Calculated properties

- HfCo6As4 (space group P-6m2, No. 187): PBEsol electronic DOS in a window of about ±0.4 eV centered on the Fermi energy 0.742 states/eV per atom
- Cs3Bi3S3TeSe2 (space group Cm, No. 8): r2SCAN arithmetic mean of the Voigt and Reuss shear moduli 18.64 GPa, VRH Young's modulus 47.13 GPa, ΔE_mix vs. R3m CsBiSTe and R3m CsBiSSe 6.205 meV atom⁻¹, ν (Hill average) 0.265, longitudinal acoustic velocity (polycrystalline average) 3.170 km s⁻¹, transverse acoustic velocity vT in polycrystalline form 1.794 km s⁻¹
- Pb3CdSnTe5 (space group Cm, No. 8): HSE06 theoretical largest gap near EF 0.707 eV, theoretical HOMO-LUMO gap 0.707 eV
- Ca4MgSe5 (space group R-3m, No. 166): HSE06 theoretical largest gap near EF 3.035 eV, theoretical HOMO-LUMO gap 3.035 eV
- CsBaIrH6 (space group F-43m, No. 216): HSE06 heat of formation -0.6 eV/atom
- ordered Sr0.75Ca0.25FeO3 (space group Amm2, No. 38), neutral Sr-site vacancy (site 3 of 3), 40-atom simulation cell: HISS (remark: doubtful) net spin magnetization integrated over the cell 30 Bohr magnetons
- Sc2C3N6 (space group R-3c, No. 167), Ga replacing C, on 1 of 12 sublattice sites: HSE06 theoretical largest gap near EF 3.505 eV, theoretical HOMO-LUMO gap 0.784 eV, net spin magnetization integrated over the cell 1 Bohr magnetons, highest spin magnetic moment among all atomic sites 0.341 Bohr magnetons
- Ni6InSb (space group P4/mmm, No. 123): LDA (remark: doubtful: the average over energy may be far from the value at the Fermi level itself, and can even change the other way) electronic DOS in a window of about ±0.4 eV centered on the Fermi energy 0.884 states/eV per atom
- Nb4WC2N3 (space group P-6m2, No. 187), Bi replacing W, on 1 of 4 sublattice sites: PET-MAD-S 1.6 (machine-learned potential) substitution energy 5.2 eV
- IrGe2 (space group Fm-3m, No. 225), (110)-oriented surface, slab thickness = 16.7 Å: WC theoretical band gap 0.0 eV
- Cs2ThBr5I (space group I4mm, No. 107), neutral antisite I on the Br sublattice (5-fold site), 36-atom simulation cell: PBEsol theoretical largest gap near EF 3.611 eV, theoretical HOMO-LUMO gap 3.611 eV
- ordered Mg0.4Hg0.2Zn0.4Te (space group Imm2, No. 44), (100)-oriented surface, slab thickness = 6.7 Å: HISS ionization potential (IP) 6.1 eV
- Nb2Fe (space group I4/mmm, No. 139), neutral antisite Fe on the Nb sublattice, 27-atom simulation cell: HSE06 electronic DOS in a window of about ±0.4 eV centered on the Fermi energy 0.506 states/eV per atom, spin polarization P close to the Fermi level 4.84 %, net spin magnetization integrated over the cell 11.46 Bohr magnetons, highest spin magnetic moment among all atomic sites 3.199 Bohr magnetons
- Hf4ZrCu (space group P4/mmm, No. 123), Sc replacing Zr, on 1 of 4 sublattice sites: PBEsol substitution energy 0.0 eV
- K2CuVS4 (space group Fddd, No. 70), As replacing S, on 1 of 16 sublattice sites: r2SCAN+rVV10 net spin magnetization integrated over the cell 1 Bohr magnetons, highest spin magnetic moment among all atomic sites 0.300 Bohr magnetons
- RbMgCrF6 (space group P312, No. 149), (11-20)-oriented surface, slab thickness = 5.2 Å: r2SCAN+rVV10 (remark: doubtful: it includes the strain energy of another functional's geometry) surface energy γ 0.8 J/m^2
- Ca2CuO3 (space group Immm): LDA electronic DOS in a window of about ±0.4 eV centered on the Fermi energy 0.131 states/eV per atom
- wurtsalt ZnZrN2, Si replacing N (6-fold site), on 1 of 18 sublattice sites: evGW@r2SCAN theoretical HOMO-LUMO gap 0.766 eV
- ordered InAs0.4Sb0.6 (space group C2/m, No. 12), neutral antisite Sb on the In sublattice (site 3 of 3), 30-atom simulation cell: PBEsol electronic DOS in a window of about ±0.4 eV centered on the Fermi energy 0.499 states/eV per atom
- MgH4O2Br2 (space group C2/m): HSE06 theoretical largest gap near EF 5.858 eV, theoretical HOMO-LUMO gap 5.858 eV
- HfZr3TiN5 (space group I4mm), F substituting for N (next to 4 Hf and 2 Zr), 1 in 25: SevenNet-0 (machine-learned potential) substitution energy 0.3 eV
- La5Ir2 (space group C2/c, No. 15): optB88-vdW theoretical band gap 0.0 eV
- YPd2Si (space group Pnma, No. 62), (100)-oriented surface, slab thickness = 10.9 Å: r2SCAN work function φ 4.4 eV
- AgCu2SbTe4 (space group I-42m, No. 121), neutral Sb-site vacancy, 40-atom simulation cell: MS0 electronic DOS in a window of about ±0.4 eV centered on the Fermi energy 0.467 states/eV per atom